Calculated properties

According to PBEsol, Al substituting for Ta in alpha-Ta2C (P-3m1) (1 in 18) has a substitution energy of 1.82 eV.